{"formula": "SnS2", "sg": "P4_2/nmc, no. 137", "xc": "PBEsol on HSE06 bands+SOC", "isotropic average of the electron mobility at T = 300 K [cm²/Vs]": 230.5, "mobility of electrons within the basal plane at T = 300 K [cm²/Vs]": 215.9, "c-axis electron mobility at 300 K [cm²/Vs]": 259.6, "measured": "SnS2 (P-3m1): electron mobility 46 cm²/(V s) (single crystal, 298 K, n-type, vapor transport, annealed 500 C in <1 atm sulfur), electron mobility 18 cm²/(V s) (Hall mobility, n-type), electron mobility 50 cm²/(V s) (single crystal)"}
{"formula": "Rb2CsAt3", "sg": "P-3m1, no. 164", "case": "+0.5% biaxial strain in the (0001) plane", "xc": "DFT-r2SCAN", "out-of-plane strain ε⊥ for the (0001) orientation [%]": -0.618}
{"formula": "NbIrNiZn", "sg": "I-4m2", "xc": "DFT-PBEsol", "elastic stiffness constant C13 [GPa]": 198.2, "elastic stiffness constant C33 [GPa]": 350.8, "elastic stiffness constant C44 [GPa]": 98.86, "direction-averaged ωp [eV]": 1.745, "bare in-plane plasma frequency ωp,ab [eV]": 1.889, "directionally averaged resistivity–mean free path product [10⁻¹⁶ Ω m²]": 58.08}
{"formula": "Li3ClI2", "sg": "Imm2, no. 44", "case": "+0.75% biaxial strain in the (001) plane", "xc": "WC", "strain energy per atom [meV atom⁻¹]": 0.122, "average of the two in-plane principal stresses (tension taken as positive) [GPa]": 0.088}